Calculated properties

compound	system	method	remark	relative stacking energy (AbbA BccB set to zero) [meV per unit cell]	vertical separation between the closest atomic planes of neighboring layers [angstrom]
bilayer InSe (parallel orientation) at sliding coordinate 0.5 (0 = AbbA BccB, 1 = AbbA CaaC)	ε<sub>xx</sub> = ε<sub>yy</sub> = +2%, atomic planes listed from the bottom, A/B/C for anions and a/b/c for cations	LDA	not checked against measurements	25.12	2.989